With GGA-PBEsol, we obtain for the (110) surface of PuBi (space group Fm-3m, no. 225) (6.7 Å film) (remark: not the ground state) an average nearest-neighbor distance of 3.117 angstrom, a height difference between the highest and lowest nuclei in the film of 4.571 angstrom and a minimum atomic pair distance r_min of 3.080 angstrom.
With GGA-PBEsol, we obtain for Zr3Co4Ge4 (space group Immm, no. 71) an atomic volume of 14.5 Å³ per atom.